Relaxed structures from a DFT study of Li on Ga's site at the threading edge (a-type) dislocation in GaN (P63mc)

They can include metastable forms and reference structures, such as a clean host or a free molecule. Learned potentials proposed many of the starting structures, and made any amorphous part.

The defect in the dipole's cell (Ga339LiN340, net moment 2 μB), relaxed in r2SCAN:
680
Lattice="27.1054 0 -0.0001 1.511 27.6512 -0.0001 0 0 10.3674" pbc="T T T"
Ga 16.186 1.612 0
Ga 19.52 1.553 0
Ga 22.861 1.601 0.001
Ga 26.249 1.75 0.001
Ga 12.817 1.766 0.001
Ga 2.558 1.929 0.001
Ga 9.423 1.941 0
Ga 5.995 2.105 0
Ga 17.88 4.291 0
Ga 21.162 4.278 0
Ga 24.466 4.35 -0.001
Ga 0.712 4.499 0
Ga 11.26 4.537 -0.001
Ga 4.132 4.712 0.012
Ga 7.856 4.731 0.012
Ga 19.521 7.01 0.001
Ga 22.722 7.032 0.001
Ga 16.33 7.074 -0.001
Ga 25.916 7.142 -0.001
Ga 1.946 7.348 0
Ga 17.971 9.803 0.003
Ga 21.075 9.767 0.004
Ga 24.17 9.845 0.005
Ga 14.906 9.944 0.001
Ga 27.199 10.044 0.004
Ga 11.893 10.136 0.001
Ga 3.007 10.394 0.001
Ga 8.977 10.44 0
Ga 5.991 10.633 -0.001
Ga 19.517 12.535 0.005
Ga 22.582 12.556 0.006
Ga 16.493 12.691 0.002
Ga 25.593 12.762 0.002
Ga 1.446 13.065 -0.001
Ga 4.451 13.294 -0.001
Ga 21.038 15.243 0.002
Ga 18.05 15.415 0.002
Ga 24.022 15.459 0.002
Ga 15.075 15.667 0
Ga 26.984 15.772 0
Ga 9.048 16.043 -0.001
Ga 5.972 16.086 -0.001
Ga 16.73 18.418 0.005
Ga 25.33 18.48 0.005
Ga 1.275 18.691 -0.001
Ga 7.509 18.837 0.024
Ga 12.326 21.444 -0.001
Ga 9.107 21.537 0.025
Ga 5.902 21.554 0.024
Ga 21.031 23.704 0.005
Ga 17.52 23.898 0.003
Ga 24.55 23.917 0.003
Ga 4.211 24.234 0.002
Ga 10.794 24.217 0.002
Ga 19.343 26.494 0
Ga 22.72 26.496 0
Ga 15.935 26.659 0.001
Ga 26.144 26.664 0.002
Ga 2.449 26.838 0
Ga 12.547 26.834 0
N 5.207 7.797 1.937
N 6.785 7.809 1.937
N 17.976 9.811 1.948
N 21.078 9.773 1.948
N 24.173 9.853 1.948
N 14.905 9.953 1.948
N 11.876 10.142 1.946
N 27.213 10.051 1.946
N 3.034 10.375 1.927
N 8.942 10.421 1.926
N 5.987 10.655 1.912
N 19.526 12.549 1.941
N 22.574 12.57 1.94
N 16.506 12.703 1.943
N 25.579 12.773 1.942
N 13.513 12.915 1.944
N 1.43 13.068 1.938
N 10.539 13.131 1.934
N 4.43 13.291 1.929
N 7.526 13.318 1.927
N 21.037 15.268 1.925
N 18.056 15.424 1.936
N 24.014 15.468 1.935
N 15.094 15.685 1.944
N 26.962 15.784 1.941
N 12.1 15.879 1.937
N 2.874 15.991 1.934
N 9.076 16.019 1.932
N 5.953 16.058 1.932
N 19.596 18.086 1.916
N 22.463 18.105 1.916
N 16.714 18.44 1.945
N 25.343 18.498 1.944
N 13.702 18.62 1.94
N 1.268 18.695 1.939
N 4.369 18.801 1.931
N 7.515 18.751 1.901
N 10.64 18.756 1.932
N 18.665 21.143 1.942
N 23.391 21.164 1.942
N 15.523 21.302 1.946
N 26.548 21.344 1.945
N 12.352 21.445 1.946
N 2.642 21.482 1.945
N 5.814 21.594 1.907
N 9.198 21.578 1.907
N 7.507 24.277 1.949
N 19.52 1.532 1.965
N 16.193 1.589 1.966
N 22.855 1.576 1.966
N 26.244 1.73 1.965
N 12.822 1.75 1.966
N 2.558 1.912 1.968
N 9.424 1.928 1.968
N 5.995 2.091 1.976
N 17.881 4.279 1.961
N 21.164 4.264 1.961
N 24.471 4.336 1.963
N 14.586 4.373 1.963
N 0.73 4.495 1.968
N 11.242 4.537 1.968
N 4.169 4.707 1.98
N 7.816 4.728 1.981
N 19.523 7.007 1.956
N 22.735 7.028 1.956
N 16.32 7.073 1.956
N 25.96 7.142 1.957
N 13.116 7.212 1.957
N 2.1 7.359 1.954
N 9.884 7.413 1.953
N 21.031 23.639 1.985
N 17.527 23.878 1.97
N 24.543 23.893 1.969
N 14.148 24.064 1.958
N 27.943 24.084 1.957
N 4.179 24.248 1.955
N 10.826 24.235 1.956
N 19.352 26.462 1.971
N 22.711 26.462 1.971
N 15.947 26.637 1.966
N 26.133 26.636 1.965
N 2.432 26.824 1.962
N 12.564 26.825 1.962
N 5.829 26.974 1.963
N 9.182 26.975 1.964
Ga 17.849 0.675 2.592
Ga 21.192 0.674 2.592
Ga 14.472 0.824 2.593
Ga 24.584 0.821 2.593
Ga 0.885 0.997 2.595
Ga 11.087 1.001 2.595
Ga 4.308 1.16 2.593
Ga 7.681 1.162 2.593
Ga 16.216 3.436 2.593
Ga 19.519 3.38 2.593
Ga 22.829 3.421 2.594
Ga 12.884 3.585 2.595
Ga 26.182 3.561 2.596
Ga 2.478 3.739 2.603
Ga 9.503 3.758 2.603
Ga 5.996 3.953 2.61
Ga 17.906 6.12 2.594
Ga 21.134 6.104 2.595
Ga 14.684 6.215 2.594
Ga 24.374 6.173 2.595
Ga 0.526 6.325 2.597
Ga 11.452 6.373 2.595
Ga 3.798 6.51 2.609
Ga 8.196 6.534 2.608
Ga 19.518 8.843 2.597
Ga 16.399 8.914 2.597
Ga 22.651 8.863 2.598
Ga 25.759 8.977 2.599
Ga 13.323 9.057 2.597
Ga 1.699 9.187 2.604
Ga 10.293 9.251 2.601
Ga 4.606 9.577 2.61
Ga 7.384 9.597 2.608
Ga 17.975 11.641 2.598
Ga 21.057 11.598 2.598
Ga 24.135 11.682 2.598
Ga 14.943 11.799 2.595
Ga 27.153 11.898 2.595
Ga 11.947 12.002 2.592
Ga 3.005 12.21 2.595
Ga 8.975 12.26 2.591
Ga 5.989 12.431 2.595
Ga 19.507 14.358 2.598
Ga 22.579 14.379 2.598
Ga 16.496 14.535 2.594
Ga 25.585 14.604 2.594
Ga 13.523 14.771 2.589
Ga 1.438 14.908 2.591
Ga 10.531 14.979 2.585
Ga 4.446 15.113 2.589
Ga 7.508 15.149 2.578
Ga 21.036 17.038 2.595
Ga 18.047 17.231 2.595
Ga 24.023 17.274 2.595
Ga 15.128 17.534 2.592
Ga 26.939 17.623 2.593
Ga 12.108 17.729 2.582
Ga 2.869 17.827 2.584
Ga 5.984 17.931 2.566
Ga 9.026 17.892 2.565
Ga 19.83 19.84 2.584
Ga 22.228 19.859 2.583
Ga 16.983 20.265 2.59
Ga 25.08 20.316 2.589
Ga 13.862 20.455 2.582
Ga 28.218 20.522 2.582
Ga 4.339 20.649 2.564
Ga 10.659 20.607 2.563
Li 7.505 20.656 2.561
Ga 19.169 22.934 2.601
Ga 22.896 22.952 2.601
Ga 15.758 23.125 2.586
Ga 26.32 23.162 2.586
Ga 2.573 23.307 2.576
Ga 5.87 23.342 2.568
Ga 9.138 23.326 2.568
Ga 12.421 23.273 2.575
Ga 21.031 25.554 2.591
Ga 17.598 25.719 2.59
Ga 24.472 25.731 2.59
Ga 14.202 25.893 2.589
Ga 27.888 25.91 2.589
Ga 10.838 26.048 2.588
Ga 4.166 26.059 2.588
Ga 7.506 26.093 2.585
N 17.911 6.126 4.548
N 21.129 6.113 4.548
N 14.707 6.216 4.547
N 24.351 6.181 4.547
N 0.453 6.323 4.546
N 11.528 6.365 4.545
N 3.57 6.492 4.531
N 8.429 6.513 4.531
N 19.516 8.84 4.542
N 16.401 8.904 4.54
N 22.645 8.86 4.541
N 13.338 9.04 4.539
N 25.745 8.966 4.539
N 1.667 9.164 4.538
N 10.328 9.222 4.537
N 4.541 9.538 4.512
N 7.451 9.556 4.512
N 17.968 11.627 4.536
N 21.057 11.59 4.537
N 24.142 11.669 4.536
N 14.938 11.78 4.536
N 27.16 11.878 4.536
N 11.942 11.975 4.535
N 3.004 12.191 4.526
N 8.977 12.235 4.523
N 5.989 12.375 4.513
N 19.501 14.344 4.529
N 22.589 14.365 4.528
N 16.495 14.523 4.532
N 25.59 14.593 4.532
N 13.52 14.745 4.534
N 1.441 14.888 4.53
N 10.527 14.955 4.527
N 4.449 15.083 4.523
N 7.5 15.106 4.516
N 21.038 17.009 4.508
N 18.086 17.241 4.521
N 23.988 17.284 4.521
N 15.156 17.517 4.537
N 26.913 17.611 4.535
N 12.129 17.707 4.53
N 2.848 17.807 4.528
N 9.054 17.846 4.52
N 5.944 17.884 4.519
N 20.241 19.855 4.531
N 21.819 19.867 4.531
N 17.149 20.25 4.544
N 24.919 20.303 4.543
N 13.921 20.45 4.542
N 28.162 20.521 4.541
N 4.281 20.637 4.53
N 10.716 20.592 4.531
N 2.548 23.334 4.543
N 12.446 23.295 4.544
N 5.857 23.41 4.538
N 9.15 23.396 4.538
N 7.505 26.14 4.55
N 17.846 0.699 4.56
N 21.195 0.7 4.56
N 14.472 0.852 4.557
N 24.583 0.854 4.557
N 0.884 1.034 4.559
N 11.087 1.033 4.559
N 4.312 1.208 4.564
N 7.676 1.208 4.564
N 19.519 3.397 4.554
N 22.828 3.443 4.555
N 16.217 3.455 4.555
N 12.888 3.604 4.556
N 26.177 3.586 4.556
N 2.472 3.767 4.566
N 9.51 3.782 4.566
N 5.995 4.028 4.582
N 7.502 20.661 4.6
N 19.212 22.939 4.571
N 22.854 22.959 4.57
N 15.79 23.13 4.555
N 26.29 23.172 4.554
N 21.031 25.579 4.568
N 17.606 25.742 4.559
N 24.464 25.758 4.558
N 14.211 25.921 4.555
N 27.879 25.942 4.554
N 4.165 26.099 4.554
N 10.838 26.085 4.555
Ga 4.882 7.72 5.102
Ga 7.115 7.738 5.102
Ga 7.508 18.862 5.142
Ga 5.928 21.54 5.144
Ga 9.083 21.525 5.145
Ga 16.186 1.612 5.184
Ga 19.52 1.553 5.184
Ga 22.861 1.601 5.184
Ga 26.249 1.75 5.185
Ga 12.817 1.766 5.185
Ga 2.557 1.926 5.185
Ga 9.425 1.938 5.185
Ga 5.995 2.107 5.184
Ga 17.88 4.291 5.183
Ga 21.162 4.278 5.184
Ga 14.591 4.384 5.182
Ga 24.465 4.35 5.183
Ga 0.711 4.502 5.182
Ga 11.262 4.54 5.18
Ga 4.124 4.722 5.19
Ga 7.864 4.741 5.19
Ga 19.521 7.01 5.185
Ga 22.72 7.032 5.184
Ga 16.332 7.074 5.183
Ga 25.912 7.143 5.183
Ga 13.165 7.21 5.181
Ga 1.946 7.35 5.188
Ga 10.043 7.403 5.186
Ga 17.972 9.803 5.188
Ga 21.074 9.768 5.189
Ga 24.167 9.847 5.189
Ga 14.909 9.945 5.185
Ga 27.195 10.046 5.188
Ga 11.896 10.136 5.184
Ga 3.009 10.383 5.184
Ga 8.973 10.428 5.181
Ga 5.991 10.592 5.171
Ga 19.517 12.536 5.191
Ga 22.581 12.557 5.191
Ga 16.493 12.691 5.186
Ga 25.591 12.764 5.187
Ga 13.499 12.902 5.182
Ga 1.445 13.065 5.183
Ga 10.527 13.136 5.179
Ga 4.452 13.282 5.181
Ga 7.517 13.308 5.177
Ga 21.038 15.243 5.196
Ga 18.049 15.414 5.191
Ga 24.023 15.458 5.191
Ga 15.075 15.667 5.185
Ga 26.984 15.772 5.185
Ga 12.077 15.874 5.178
Ga 2.899 15.987 5.179
Ga 9.046 16.037 5.168
Ga 5.972 16.079 5.168
Ga 19.641 18.073 5.204
Ga 22.422 18.092 5.204
Ga 16.728 18.416 5.193
Ga 25.332 18.479 5.194
Ga 13.696 18.61 5.182
Ga 1.276 18.69 5.182
Ga 4.389 18.809 5.163
Ga 10.614 18.759 5.163
Ga 18.827 21.131 5.199
Ga 23.233 21.155 5.198
Ga 15.567 21.29 5.183
Ga 26.507 21.338 5.183
Ga 12.327 21.446 5.169
Ga 2.667 21.488 5.169
Ga 21.031 23.706 5.198
Ga 17.517 23.903 5.191
Ga 24.553 23.922 5.191
Ga 14.132 24.075 5.18
Ga 27.959 24.099 5.18
Ga 4.209 24.234 5.17
Ga 10.796 24.217 5.17
Ga 7.506 24.268 5.164
Ga 19.343 26.495 5.185
Ga 22.72 26.497 5.185
Ga 15.935 26.66 5.185
Ga 26.144 26.665 5.185
Ga 2.447 26.837 5.183
Ga 12.548 26.834 5.183
Ga 5.837 26.981 5.179
Ga 9.173 26.98 5.179
N 19.52 1.533 7.149
N 12.82 1.748 7.15
N 26.247 1.727 7.149
N 17.881 4.279 7.145
N 21.164 4.264 7.145
N 24.472 4.335 7.147
N 14.585 4.372 7.147
N 19.524 7.007 7.14
N 22.735 7.028 7.141
N 16.32 7.073 7.14
N 25.959 7.142 7.142
N 13.116 7.212 7.142
N 2.101 7.357 7.147
N 9.883 7.411 7.147
N 17.976 9.812 7.133
N 21.078 9.775 7.133
N 24.173 9.854 7.132
N 14.904 9.954 7.133
N 11.875 10.144 7.131
N 27.214 10.051 7.131
N 3.035 10.377 7.115
N 8.942 10.422 7.113
N 5.987 10.659 7.09
N 19.526 12.555 7.125
N 22.574 12.576 7.125
N 16.504 12.703 7.128
N 25.581 12.773 7.126
N 13.51 12.915 7.128
N 1.433 13.068 7.122
N 10.535 13.137 7.119
N 4.434 13.298 7.112
N 7.527 13.321 7.109
N 21.037 15.286 7.113
N 18.05 15.426 7.122
N 24.02 15.469 7.121
N 15.088 15.685 7.128
N 26.969 15.784 7.126
N 12.093 15.881 7.12
N 2.88 15.994 7.118
N 9.062 16.032 7.109
N 5.967 16.07 7.109
N 19.576 18.106 7.107
N 22.485 18.123 7.106
N 16.7 18.441 7.129
N 25.357 18.498 7.128
N 13.692 18.622 7.124
N 1.278 18.697 7.122
N 4.377 18.804 7.109
N 7.511 18.812 7.113
N 10.63 18.759 7.109
N 18.599 21.152 7.122
N 23.454 21.173 7.121
N 15.502 21.3 7.133
N 26.568 21.342 7.132
N 12.327 21.45 7.123
N 2.667 21.486 7.123
N 9.13 21.546 7.125
N 5.884 21.56 7.124
N 14.143 24.064 7.141
N 27.949 24.083 7.141
N 4.19 24.228 7.133
N 10.816 24.216 7.133
N 7.507 24.271 7.127
N 15.944 26.638 7.149
N 26.136 26.637 7.149
N 2.437 26.817 7.146
N 12.559 26.818 7.147
N 5.829 26.969 7.147
N 9.181 26.97 7.147
N 16.193 1.589 7.15
N 22.856 1.576 7.15
N 2.559 1.911 7.153
N 9.422 1.927 7.153
N 5.995 2.088 7.161
N 0.731 4.494 7.151
N 11.241 4.535 7.151
N 4.169 4.709 7.163
N 7.817 4.729 7.163
N 5.213 7.798 7.154
N 6.778 7.811 7.154
N 21.031 23.641 7.171
N 17.519 23.885 7.154
N 24.55 23.9 7.154
N 19.351 26.463 7.155
N 22.712 26.463 7.155
Ga 19.911 19.929 7.694
Ga 22.145 19.946 7.693
Ga 7.505 20.654 7.743
Ga 17.849 0.675 7.776
Ga 21.192 0.674 7.776
Ga 14.47 0.825 7.777
Ga 24.585 0.821 7.777
Ga 0.888 0.994 7.779
Ga 11.084 0.998 7.778
Ga 4.308 1.158 7.776
Ga 7.681 1.16 7.776
Ga 16.216 3.437 7.777
Ga 19.519 3.38 7.777
Ga 22.83 3.421 7.777
Ga 12.882 3.584 7.778
Ga 26.184 3.56 7.779
Ga 2.482 3.743 7.783
Ga 9.5 3.762 7.782
Ga 5.996 3.953 7.784
Ga 17.906 6.121 7.778
Ga 21.135 6.104 7.778
Ga 14.683 6.215 7.777
Ga 24.375 6.173 7.778
Ga 0.53 6.325 7.774
Ga 11.448 6.373 7.772
Ga 3.825 6.525 7.775
Ga 8.169 6.549 7.775
Ga 19.518 8.845 7.781
Ga 16.398 8.914 7.781
Ga 22.651 8.864 7.781
Ga 25.759 8.977 7.782
Ga 13.322 9.058 7.779
Ga 1.701 9.186 7.783
Ga 10.291 9.25 7.78
Ga 4.612 9.562 7.763
Ga 7.379 9.581 7.762
Ga 17.976 11.644 7.781
Ga 21.057 11.602 7.782
Ga 24.134 11.686 7.781
Ga 14.941 11.8 7.778
Ga 27.155 11.898 7.778
Ga 11.944 12.004 7.775
Ga 3.009 12.21 7.774
Ga 8.973 12.258 7.771
Ga 5.99 12.429 7.77
Ga 19.508 14.369 7.781
Ga 22.578 14.389 7.781
Ga 16.493 14.537 7.778
Ga 25.588 14.605 7.777
Ga 13.519 14.771 7.773
Ga 1.443 14.908 7.774
Ga 10.525 14.983 7.768
Ga 4.451 15.117 7.771
Ga 7.508 15.143 7.768
Ga 21.036 17.077 7.769
Ga 18.049 17.242 7.777
Ga 24.022 17.285 7.777
Ga 15.123 17.535 7.776
Ga 26.944 17.624 7.776
Ga 12.106 17.729 7.767
Ga 2.871 17.827 7.768
Ga 5.96 17.907 7.761
Ga 9.047 17.871 7.76
Ga 16.979 20.265 7.777
Ga 25.084 20.316 7.777
Ga 1.123 20.524 7.766
Ga 13.851 20.457 7.766
Ga 4.316 20.635 7.759
Ga 10.684 20.594 7.76
Ga 19.158 22.922 7.78
Ga 22.905 22.941 7.78
Ga 15.756 23.122 7.768
Ga 26.323 23.16 7.768
Ga 2.57 23.308 7.766
Ga 12.425 23.275 7.766
Ga 5.867 23.374 7.763
Ga 9.142 23.361 7.763
Ga 21.031 25.552 7.775
Ga 17.597 25.721 7.776
Ga 24.473 25.734 7.776
Ga 14.202 25.893 7.774
Ga 27.889 25.909 7.774
Ga 10.835 26.042 7.772
Ga 4.169 26.052 7.772
Ga 7.506 26.095 7.77
N 17.846 0.699 9.744
N 21.195 0.7 9.743
N 14.471 0.852 9.741
N 24.583 0.854 9.741
N 0.886 1.036 9.742
N 11.085 1.034 9.742
N 4.312 1.209 9.746
N 7.676 1.209 9.747
N 19.519 3.397 9.738
N 22.829 3.443 9.738
N 16.216 3.455 9.738
N 12.886 3.605 9.739
N 26.179 3.587 9.739
N 2.478 3.775 9.748
N 9.504 3.79 9.748
N 17.909 6.127 9.732
N 21.13 6.113 9.732
N 14.702 6.217 9.73
N 24.356 6.181 9.731
N 0.465 6.32 9.727
N 11.515 6.362 9.726
N 3.629 6.502 9.72
N 8.367 6.523 9.72
N 19.516 8.84 9.725
N 16.399 8.903 9.724
N 22.647 8.859 9.725
N 13.333 9.039 9.722
N 25.751 8.965 9.723
N 1.679 9.164 9.721
N 10.317 9.222 9.72
N 4.564 9.557 9.689
N 7.431 9.577 9.689
N 17.967 11.627 9.72
N 21.058 11.589 9.72
N 24.144 11.668 9.719
N 14.936 11.779 9.72
N 27.164 11.877 9.719
N 11.938 11.974 9.719
N 3.01 12.193 9.707
N 8.972 12.238 9.705
N 5.989 12.395 9.693
N 19.5 14.342 9.712
N 22.59 14.363 9.711
N 16.494 14.523 9.717
N 25.591 14.592 9.716
N 13.519 14.744 9.718
N 1.444 14.888 9.713
N 10.523 14.957 9.709
N 4.451 15.091 9.704
N 7.501 15.116 9.703
N 21.039 17.005 9.686
N 18.086 17.241 9.708
N 23.989 17.284 9.708
N 15.156 17.517 9.721
N 26.914 17.611 9.719
N 12.129 17.706 9.713
N 2.847 17.808 9.711
N 5.941 17.89 9.695
N 9.059 17.85 9.695
N 20.248 19.853 9.744
N 21.813 19.865 9.744
N 17.148 20.252 9.737
N 24.919 20.306 9.735
N 13.918 20.451 9.725
N 28.164 20.523 9.724
N 4.28 20.632 9.704
N 10.717 20.586 9.706
N 7.502 20.661 9.695
N 15.789 23.131 9.738
N 26.29 23.173 9.737
N 2.551 23.332 9.729
N 12.443 23.294 9.73
N 5.861 23.414 9.713
N 9.145 23.399 9.714
N 17.606 25.741 9.744
N 24.464 25.757 9.744
N 14.209 25.921 9.738
N 27.88 25.942 9.738
N 4.166 26.097 9.735
N 7.505 26.141 9.733
N 10.836 26.082 9.736
N 5.995 4.031 9.763
N 19.212 22.937 9.752
N 22.854 22.957 9.752
N 21.031 25.58 9.752
Ga 14.59 4.383 10.366
Ga 13.161 7.21 10.364
Ga 10.043 7.402 10.366
Ga 4.799 7.806 10.357
Ga 7.198 7.827 10.358
Ga 13.498 12.901 10.366
Ga 10.527 13.139 10.363
Ga 7.519 13.32 10.365
Ga 12.076 15.873 10.363
Ga 2.899 15.989 10.365
Ga 19.646 18.088 10.357
Ga 22.417 18.106 10.357
Ga 13.696 18.61 10.366
Ga 4.386 18.809 10.36
Ga 10.617 18.758 10.361
Ga 18.854 21.115 10.365
Ga 23.204 21.138 10.364
Ga 15.57 21.29 10.361
Ga 26.504 21.338 10.361
Ga 2.667 21.486 10.366
Ga 14.132 24.074 10.365
Ga 27.959 24.099 10.365
Ga 7.506 24.271 10.361
Ga 5.837 26.982 10.365
Ga 9.174 26.98 10.365
